crystal; case; functional; result
gaseous W(CO)4(thf)⁺; doublet, cation of: tetracarbonyl(tetrahydrofuran)tungsten; ωB97X-D3(BJ); "net atomic charge of tungsten in the Hirshfeld scheme 0.31 e; minimum Hirshfeld fragment charge of one carbonyl ligand 0.06 e; most positive stockholder (Hirshfeld) charge on a single carbon monoxide ligand 0.07 e; Hirshfeld charge on the tetrahydrofuran ligand 0.43 e; W Hirshfeld spin population 0.62; minimum Hirshfeld spin population of an individual coordinated CO 0.01"
gaseous W(CO)5(py)⁺; doublet, cation of: pentacarbonyl(pyridine)tungsten; ωB97X-D3(BJ); "net atomic charge of tungsten in the Hirshfeld scheme 0.17 e; minimum Hirshfeld fragment charge of one carbonyl ligand 0.07 e; most positive stockholder (Hirshfeld) charge on a single carbon monoxide ligand 0.09 e; Hirshfeld group charge of pyridine 0.39 e; W Hirshfeld spin population 0.62; minimum Hirshfeld spin population of an individual coordinated CO 0.05"